Simulation summary

(0001) Sr3(BO3)As surface (#194) / r2SCAN+rVV10 (remark: may be polar) / E_surf: 1.05 J/m^2
SrLaZnRuO6 (#7) / r2SCAN, with HSE06's ε∞ / maximum zone-center phonon frequency with LO-TO splitting: 713 1/cm / zero-frequency birefringence: 0.251
PbMg2GeN4 (Pmn21) / r²SCAN / ρ: 6.00 g cm⁻³ / formation energy with respect to competing phases: 191 meV/atom / atomization energy per atom: 4.03 eV atom⁻¹
Te4O9 (#148) / HSE06+D3 / theoretical band gap: 3.72 eV
ordered Cd0.25Zn0.75S (#121), temperature: 900, bands: hse06, carriers: holes, doping: 19 / phonons at Γ and the response to a field (r2SCAN+rVV10) / static dielectric constant used in AMSET: 8.6 / effective POP energy: 41 meV
Ca2BiScO6 (#14) / strained cells' stresses (r2SCAN) / longitudinal modulus M passed to AMSET: 253 GPa
B20 RuGe (P213) / r2SCAN0, of the electrons alone, at long wavelengths / birefringence Δn: 0.000 / n: 4.450
BaTe3 (#113), anion: Te / r2SCAN+rVV10 / energy change on hydrolysis to give H2Te: 0.45 eV per H₂O